First-principles data

| Formula | Symmetry | System | Functional | Computed band gap [eV] |
|---|---|---|---|---|
| AlGa₂N₂P | P3m1 | at 15 GPa | M06-SX | 0.00 |